[DFT-PBEsol] orthorhombic NiSe2: density of states within about 0.2 eV of the Fermi energy = 0.591 states/eV per atom
[DFT-PBEsol] Rh-Au-In compound RhAuIn4 [No. 123], (101) surface plane, thickness t = 3.7 Å: density of states within about 0.2 eV of the Fermi energy = 0.643 states/eV per atom
[mBEEF] Hf3Zn2In [P4/mmm]: density of states within about 0.2 eV of the Fermi energy = 0.783 states/eV per atom
[r2SCAN+D3(BJ)] titanium aluminum oxide (Ti2AlO5) [No. 63], (001) surface plane, thickness t = 14.5 Å: density of states within about 0.2 eV of the Fermi energy = 0.522 states/eV per atom
[DFT-PBEsol] Au-Al compound AuAl2, film, in (311) orientation,, approximately 13 Å thick: density of states within about 0.2 eV of the Fermi energy = 0.445 states/eV per atom
[DFT-HSE06] BaMg2PtAu [I4mm], (100) surface, 4.4 Å film (remark: doubtful): density of states within about 0.2 eV of the Fermi energy = 0.587 states/eV per atom
[DFT-PBEsol] Cu-In-Sn compound Cu6InSn [No. 187], (11-20) surface plane, thickness t = 8.1 Å (remark: doubtful): density of states within about 0.2 eV of the Fermi energy = 0.330 states/eV per atom
[HSEsol] Pd-Au-Ag compound Pd5Au4Ag2 [No. 2], (100) surface plane, thickness t = 4.8 Å (remark: doubtful): density of states within about 0.2 eV of the Fermi energy = 0.446 states/eV per atom
[DFT-PBEsol] Ta4SnC2P [P-6m2], (11-20) surface, 4.9 Å film: density of states within about 0.2 eV of the Fermi energy = 0.568 states/eV per atom
[HSEsol] MoNiP [Pnma], (010) surface, 10.9 Å film: density of states within about 0.2 eV of the Fermi energy = 0.328 states/eV per atom
[DFT-r2SCAN] TaNbCrRu [P4mm]: density of states within about 0.2 eV of the Fermi energy = 0.342 states/eV per atom, mean Fermi speed = 4.206 10⁵ m/s
[DFT-PBEsol] Mo-Co-Al compound MoCo2Al [No. 123], (110) surface plane, thickness t = 7.6 Å: density of states within about 0.2 eV of the Fermi energy = 1.006 states/eV per atom
[vdW-DF2] WMn2Si [Fm-3m] (remark: doubtful): density of states within about 0.2 eV of the Fermi energy = 0.388 states/eV per atom
[BEEF-vdW] Ti2IrRh [Cmcm], (001) surface, 8.5 Å film: density of states within about 0.2 eV of the Fermi energy = 0.908 states/eV per atom
[BEEF-vdW] Mg-Y-Bi compound Mg3Y4Bi [No. 166], (11-20) surface plane, thickness t = 10.6 Å: density of states within about 0.2 eV of the Fermi energy = 1.068 states/eV per atom
[HSE03] NbV2Ga2 [C2/m], (001) surface, 9.7 Å film: density of states within about 0.2 eV of the Fermi energy = 0.366 states/eV per atom, spin polarisation of the electronic states near the Fermi level = 6.68 %, highest spin magnetic moment among all atomic sites = 2.424 μB
[vdW-DF-C09] Ca3Ga4Si2, (110) film, about 8 Å thick (on the ordered crystal's own axes), with Y for the outermost Ca: density of states within about 0.2 eV of the Fermi energy = 0.359 states/eV per atom
[MS-PBEl] hafnium niobium tin sulfide (HfNbSn2S8) [No. 6], ultrathin sheet, 1-layer slab: density of states within about 0.2 eV of the Fermi energy = 0.346 states/eV per atom
[DFT-HSE06] Zr3AlN, (110) film, about 10 Å thick: density of states within about 0.2 eV of the Fermi energy = 0.576 states/eV per atom
[HSE12s] sodium cadmium germanide (Na6CdGe2) [No. 12], (010) surface plane, thickness t = 7.8 Å: density of states within about 0.2 eV of the Fermi energy = 0.360 states/eV per atom
[optPBE-vdW] tantalum niobium tungsten carbide (Ta2NbWC3) [No. 160]: density of states within about 0.2 eV of the Fermi energy = 0.358 states/eV per atom
[vdW-DF2] iridium cobalt germanide (IrCoGe2) [No. 123], (110) surface plane, thickness t = 4.1 Å: density of states within about 0.2 eV of the Fermi energy = 0.962 states/eV per atom, spin polarisation of the electronic states near the Fermi level = -43.93 %, highest spin magnetic moment among all atomic sites = 0.863 μB
[vdW-DF-cx] V-Mo compound V4Mo5 [No. 139], (100) surface plane, thickness t = 9.1 Å: density of states within about 0.2 eV of the Fermi energy = 1.385 states/eV per atom
[optB86b-vdW] Ir-Sn compound IrSn4, film, in (100) orientation,, ≈13 Å thick, Sn → Ge substitution at the outermost Sn sites: density of states within about 0.2 eV of the Fermi energy = 0.458 states/eV per atom
[DFT-r2SCAN] Fe-Co-Zn compound FeCoZn [No. 107]: density of states within about 0.2 eV of the Fermi energy = 0.647 states/eV per atom, mean Fermi speed = 3.812 10⁵ m/s, spin polarisation of the electronic states near the Fermi level = -54.14 %, highest spin magnetic moment among all atomic sites = 3.016 μB
[DFT-PBEsol] Rh-Cu compound RhCu5 [No. 12]: density of states within about 0.2 eV of the Fermi energy = 0.518 states/eV per atom, G_Hill = 59.13 GPa, modulus of elasticity (Hill average) = 160.3 GPa, Poisson's ratio (Hill) = 0.356, longitudinal wave velocity of the polycrystalline aggregate = 5.170 km s⁻¹, S-wave velocity of the polycrystalline material = 2.446 km s⁻¹
[r2SCAN+SOC] Ag-In-Sn compound AgInSn2 [No. 123], (110) surface plane, thickness t = 9.3 Å: density of states within about 0.2 eV of the Fermi energy = 0.424 states/eV per atom
[DFT-HSE06] Zr3NbC2N2 [No. 166]: density of states within about 0.2 eV of the Fermi energy = 0.276 states/eV per atom
[MS-B86bl] niobium nickel silicide (NbNiSi) [No. 129]: density of states within about 0.2 eV of the Fermi energy = 0.794 states/eV per atom
[DFT-PBEsol] IrPtSi [F-43m], (110) surface, 11.9 Å film: density of states within about 0.2 eV of the Fermi energy = 0.422 states/eV per atom
[optB88-vdW] ordered W0.5Mo0.5(010) slab [No. 67], thickness t = 8.9 Å: density of states within about 0.2 eV of the Fermi energy = 0.857 states/eV per atom
[DFT-HSE06] V2MoMn [F-43m], (110) surface, 10.4 Å film: density of states within about 0.2 eV of the Fermi energy = 0.613 states/eV per atom